First-principles data

| Formula | Case | Theory | Remark | Result |
|---|---|---|---|---|
| gaseous ZnH(NHtBu)⁻ | doublet, anion of: (tert-butylamido)hydridozinc | ωB97X-D3(BJ) | the ion is at best metastable | central atom–ligand distance d(Zn–H) 1.619 Å; Zn–N separation 1.922 Å; H–Zn–N angle 130 ° |
| gaseous ZnHF | - | PBE0-D3(BJ) | - | r(Zn-H) between the central atom and the ligand 1.488 Å; r(Zn-F) between the central atom and the ligand 1.737 Å; intrinsic atomic orbital (IAO) charge of the central Zn atom 1.24 e; Bader charge of the central Zn atom 1.00 e |